DFT results

## YAu2 (I4/mmm), (112) surface plane
r2SCAN meta-GGA results
E_surf: 1.2 J/m^2

## SnNb2O6 (C2/c), (100) surface plane
r2SCAN meta-GGA results
E_surf: 0.4 J/m^2

## MnPt5 (Cmmm), (010) surface plane
r2SCAN meta-GGA results
E_surf: 1.9 J/m^2

## TaCoSi (Pnma), (012) surface plane, non-spin-polarized
r2SCAN meta-GGA results
E_surf: 3.0 J/m^2